HSE06 gives a Pb_As center (site 3 of 3) in As4Ca2Ni3Ti (space group C222) (1 of 12 replaced) (remark: doubtful: the average over energy may be far from the value at the Fermi level itself, and can even change the other way) a DOS within ~0.4 eV of EF of 0.289 states/eV per atom.
PBEsol gives a Pt_Si⁰ center (site 1 of 3) in CrPt3Si4Y2 (space group P-4m2) (30-atom simulation cell) a DOS within ~0.4 eV of EF of 0.489 states/eV per atom, a degree of spin polarisation around EF of -7.11 %, a total magnetic moment per cell of 6.628 μB and a maximum local spin moment of 2.106 μB.
PBEsol gives a V_Pd⁰ center in CaIn7Pd2 (space group I4/mmm) (30-atom simulation cell) a DOS within ~0.4 eV of EF of 0.397 states/eV per atom.
r2SCAN gives a neutral He interstitial in LaHfGe3 (space group P63/mmc) (30-atom cell) a DOS within ~0.4 eV of EF of 0.235 states/eV per atom.
LDA predicts that Ta10W (space group C2/m) has a DOS within ~0.4 eV of EF of 1.248 states/eV per atom.
LDA gives Ni3PdPtZr (space group R3m) a DOS within ~0.4 eV of EF of 1.024 states/eV per atom.
r2SCAN predicts that a V_Ir⁰ center (next to 8 Ir and 4 Ni) in Ir3Ni4 (space group I4/mmm) (35-atom simulation cell) has a DOS within ~0.4 eV of EF of 1.470 states/eV per atom.
WC predicts that a V_Si⁰ center in ordered TaSi0.5Ge0.5 (space group Pmm2) (32-atom simulation cell) has a DOS within ~0.4 eV of EF of 0.501 states/eV per atom.
r2SCAN predicts that Al2CuTi3 (space group P2/m) has a DOS within ~0.4 eV of EF of 0.905 states/eV per atom.
r2SCAN gives a N_O center in kappa-Mo4O3Zr9 (1 of 6 replaced) a DOS within ~0.4 eV of EF of 0.641 states/eV per atom.
PBEsol gives Ni substituting for Pd in PtPdSi (space group Pnma) (1 in 8) a DOS within ~0.4 eV of EF of 0.199 states/eV per atom.
PBEsol+D3(BJ) gives a Si_i⁰ center in CaSi3Zn4 (space group P4/mmm) (32-atom simulation cell) a DOS within ~0.4 eV of EF of 0.238 states/eV per atom.
LDA gives an O_N center (next to 6 Mo) in CrMo2N4Nb (space group P3m1) (1 of 16 replaced) a DOS within ~0.4 eV of EF of 0.558 states/eV per atom.
r2SCAN predicts that an Al_Ru center in CaNi2O6Ru (space group R3) (1 of 4 replaced) (remark: doubtful: the cells may differ in a second way, such as a distortion that only some of them made, so their differences needn't come from the stated change) has a DOS within ~0.4 eV of EF of 0.160 states/eV per atom and a degree of spin polarisation around EF of -3.20 %.
HSE06 predicts that Ge3Y5 (space group Fmmm) has a DOS within ~0.4 eV of EF of 0.707 states/eV per atom.
PBEsol gives a Rh_Ni center in beta1-trinickel silicide (1 of 24 replaced) a DOS within ~0.4 eV of EF of 0.684 states/eV per atom.
r2SCAN+SOC gives Al8NiZr2 (space group P4/mmm) a DOS within ~0.4 eV of EF of 0.357 states/eV per atom.
r2SCAN-L gives MoSi2WZr2 (space group C2/m) a DOS within ~0.4 eV of EF of 0.493 states/eV per atom.
r2SCAN+rVV10 predicts that K4P2Pt (space group R-3m) (remark: doubtful: a missing or small moment may come from starting with too little spin, or none) has a DOS within ~0.4 eV of EF of 0.652 states/eV per atom.
BEEF-vdW predicts that Ti5MoCo4 (space group P4/mmm) has a DOS within ~0.4 eV of EF of 1.141 states/eV per atom.
mBEEF predicts that a Sb_Se center (site 7 of 7) in Mo3Se7TeV (space group P3m1) (3.57% Sb-doped) has a DOS within ~0.4 eV of EF of 0.299 states/eV per atom, a degree of spin polarisation around EF of 14.79 %, a total magnetic moment per cell of 3.992 μB and a maximum local spin moment of 1.424 μB.
mTASK gives InGa4As3Sb2 (space group R3m) a DOS within ~0.4 eV of EF of 0.020 states/eV per atom.
PBEsol predicts that a V_Pd⁰ center in AuCaPd (space group C2/m) (36-atom simulation cell) has a DOS within ~0.4 eV of EF of 0.369 states/eV per atom.
optB88-vdW predicts that an Ir_B⁰ center in BCuIr (space group Fdd2) (24-atom simulation cell) has a DOS within ~0.4 eV of EF of 0.419 states/eV per atom.